DFT results

| Crystal | Space group | System | Theory | Remark | Result |
|---|---|---|---|---|---|
| (110) CrV surface | Imma | slab thickness = 3.5 Å | DFT-LDA | doubtful | mean density of states in a window of roughly ±0.2 eV centred on E_F 1.441 states/eV per atom |
| Cs2H6Pd | Fm-3m | - | PET-MAD-S 1.6 (machine-learned potential) | - | bulk modulus 12 GPa |
| Mg2LaPd | Cmcm | (010) surface, 10.4 Å film | r2SCAN meta-GGA | - | surface energy per unit area 0.96 J m⁻² |
| (11-20) IrMn2N surface | P-6m2 | slab thickness = 6.6 Å | r2SCAN meta-GGA | doubtful: the cells may be in different spin or electronic states, so their differences needn't come from the stated change | surface energy per unit area 1.33 J m⁻² |
| (110) MgScY2 surface | P4/mmm | slab thickness = 5.0 Å | HSE06 hybrid DFT | - | computed E_gap 0.00 eV |
| D022 vanadium trialuminide | I4/mmm | substitutional Mn impurity at the Al site (site 2 of 2), on 1 of 27 sublattice sites | HSE06 hybrid DFT | - | mean density of states in a window of roughly ±0.4 eV centred on E_F 0.161 states/eV per atom; DOS spin polarization near E_F -52.69 %; total spin magnetic moment of the cell 6.405 Bohr magnetons; maximum site-projected spin moment 3.995 Bohr magnetons |
| Ge9SiSn2 | Cm | substitutional Sb impurity at the Sn site (next to 4 Ge), on 1 of 4 sublattice sites | r2SCAN meta-GGA | - | substitutional energy 0.61 eV |
| CdZnS2 | Pmc21 | (010) surface, 13.8 Å film | HSE06 hybrid DFT | - | computed direct gap E_g,dir 2.776 eV |
| scandium(III) telluride (Sc2Te3) | P-1 | - | mBEEF | - | computed largest gap near E_F 0.615 eV; computed E_LUMO − E_HOMO 0.615 eV |
| CrIr3 | P63/mmc | - | DFT (PBEsol) | - | mean density of states in a window of roughly ±0.4 eV centred on E_F 0.817 states/eV per atom; DOS spin polarization near E_F 15.39 %; Voigt–Reuss–Hill shear modulus 205.1 GPa; Young's modulus E in the Hill approximation 515.6 GPa; single-crystal elastic constant C11 652.3 GPa; single-crystal elastic constant C12 204.3 GPa |
| (010) CoCu7 surface | P2_1/m | slab thickness = 5.0 Å | HSEsol | - | mean density of states in a window of roughly ±0.2 eV centred on E_F 0.328 states/eV per atom |
| ScBi3Se6 | P21/m | - | SOGGA | doubtful: it includes the strain energy of another functional's geometry | enthalpy of formation -0.63 eV per atom |
| AsIn2N | Pmc2_1 | - | HSE12s | - | mean density of states in a window of roughly ±0.4 eV centred on E_F 0.049 states/eV per atom |
| Mo2S8TaV | Imm2 | neutral Ta on the Mo site, 24-atom supercell, elemental reference states | rVV10 | doubtful: the cell isn't fully relaxed | E_form -0.54 eV |
| Ti3MoN2 | C2/m | (100) surface, 8.5 Å film | HSE06 hybrid DFT | - | computed E_gap 0.00 eV |
| Ag5Zn2Ga4 | P-1 | neutral Ag vacancy (site 3 of 3), 33-atom cell, from the pure elements | PET-OMat-S (machine-learned potential) | - | E_form 0.49 eV |
| Ag4Au5 | I4/mmm | substitutional Hg impurity at the Au site (next to 4 Ag and 8 Au), on 1 of 15 sublattice sites | optB88-vdW | - | mean density of states in a window of roughly ±0.4 eV centred on E_F 0.305 states/eV per atom |
| CRhTa2 | R-3m | neutral vacancy on the Rh sublattice, supercell of 28 atoms | r2SCAN meta-GGA | - | mean density of states in a window of roughly ±0.4 eV centred on E_F 0.522 states/eV per atom |
| Au2InNi | - | (100)-oriented slab, approximately 8 Å in thickness, {110}-oriented in the parent tetragonal frame, silver in place of the outermost indium | HSEsol | doubtful | mean density of states in a window of roughly ±0.2 eV centred on E_F 0.368 states/eV per atom |
| (11-20) CHf2Sb surface | R-3m | slab thickness = 10.1 Å | rev-vdW-DF2 | - | mean density of states in a window of roughly ±0.2 eV centred on E_F 0.547 states/eV per atom |
| C3Lu7NY | Cm | - | PET-MAD-S 1.6 (machine-learned potential) | - | Voigt–Reuss–Hill shear modulus 37.92 GPa; Young's modulus E in the Hill approximation 93.82 GPa; highest Γ-point phonon frequency of the simulation cell 498.9 cm-1; mixing energy relative to Y8C3N and Lu8C3N in the R-3m structure -2.361 meV/atom; ν_H 0.237; longitudinal acoustic velocity (polycrystalline average) 3.471 km s⁻¹ |
| α′-Ag3In | Pm-3m | As substituting for In, 1 in 8 | SG4 | - | substitutional energy 0.55 eV |
| AgAl3Ni2 | P3m1 | neutral vacancy on the Al sublattice (site 2 of 3), 24-atom supercell, elemental reference states | optB86b-vdW | doubtful: it includes the strain energy of another functional's geometry | E_form 1.68 eV |
| Al2AsGa4Sb5 | P1 | neutral Sb on the Al site (site 2 of 2), supercell of 36 atoms | r2SCAN meta-GGA | - | mean outward NN displacement Δr around the defect 0.264 Å; displacement d_max of the most displaced host atom 0.439 Å |
| Ru3Ir2Co | P-3m1 | - | r2SCAN meta-GGA | doubtful | bulk modulus 307 GPa |
| (110) Ag9Cu surface | P4/mmm | slab thickness = 8.1 Å | DFT-LDA | doubtful: it includes the strain energy of another functional's geometry | surface energy per unit area 1.30 J m⁻² |
| BiPd2Te3 | P-3m1 | - | PBEsol+DMFT | - | largest screened d-shell local moment in the paramagnetic phase 0.052 Bohr magnetons; largest equal-time local magnetic moment of any d shell 0.787 Bohr magnetons |
| Mg2CdHgSe4 | I-4 | - | PET-OMAD-S (machine-learned potential) | - | enthalpy of formation -0.79 eV per atom |
| (10-10) CaLa2O6Zr surface | R-3 | slab thickness = 6.9 Å | DFT (PBEsol) | - | computed direct gap E_g,dir 3.258 eV |
| (110) Cu2InMn surface | Fm-3m | slab thickness = 6.5 Å | r2SCAN+rVV10 | - | work function Φ 4.58 eV |
| C5Mo2Si2Ti | R3m | substitutional In impurity at the Ti site, on 1 of 4 sublattice sites | HSE06 hybrid DFT | doubtful: it includes the strain energy of another functional's geometry | substitutional energy 3.31 eV |
| BaPt2Cu2Au | Cccm | - | r2SCAN meta-GGA | - | mean density of states in a window of roughly ±0.4 eV centred on E_F 0.365 states/eV per atom; Voigt–Reuss–Hill shear modulus 40.43 GPa; Young's modulus E in the Hill approximation 108.4 GPa; mixing energy relative to BaPt2Au3 and BaPt2Cu3 in the P6/mmm structure -10.93 meV/atom; ν_H 0.341; longitudinal acoustic velocity (polycrystalline average) 3.666 km s⁻¹ |